Simulation summary

With MACE-MPA-0 (machine-learned potential), we obtain for the (001) surface of CuWO4 (P21/c) (10.5 Å film) (remark: not the ground state) a surface energy γ of 0.51 J/m^2. With r2SCAN+D3(BJ)-ATM, we obtain for Sn$_{2}$InY$_{2}$(100) (P4/mbm) (slab thickness = 7.7 Å) a surface energy γ of 0.89 J/m^2. With PBEsol+D3(BJ), we obtain for strontium hexaboride(110) (Pm$\bar{3}$m) (slab thickness = 5.9 Å) (remark: doubtful: it includes the strain energy of another functional's geometry) a surface energy γ of 3.31 J/m^2. With r²SCAN, we obtain for the (001) surface of LaZnGa3 (P21/m) (5.7 Å film) a surface energy γ of 0.60 J/m^2. With SG4, we obtain for TiHf$_{4}$C$_{5}$(100) (I4/m) (slab thickness = 7.2 Å) (remark: doubtful: it includes the strain energy of another functional's geometry) a surface energy γ of 2.73 J/m^2. Calculations on sodium alanate(101) (I4$_{1}$/a) (slab thickness = 4.5 Å) with LDA (remark: doubtful: it includes the strain energy of another functional's geometry) yield a surface energy γ of 0.28 J/m^2. Calculations on Cu$_{2}$V$_{3}$(001) (I4/mmm) (slab thickness = 20.6 Å) with HSE06 (remark: doubtful: it includes the strain energy of another functional's geometry) yield a surface energy γ of 2.03 J/m^2. Calculations on NiPd$_{5}$(101) (P4/mmm) (slab thickness = 5.3 Å) with PBEsol+SOC (remark: doubtful: it includes the strain energy of another functional's geometry) yield a surface energy γ of 2.03 J/m^2.